DFT results

Crystal; Case; Theory; Remark; Sublimation entropy at 298 K and 1 bar [J/(mol K)]
solid Cd(C6H12N2)(Me)2 (C6H12N2 has SMILES C1CN2CCN1CC2); molecular crystal, space group Pnma, 4 formula units per primitive cell; rev-vdW-DF2; "this method missed its lab check on differences between like compounds; probably too high, as the crystal has no thermal expansion or disorder; a very soft mode may overstate the entropy and pressure"; 207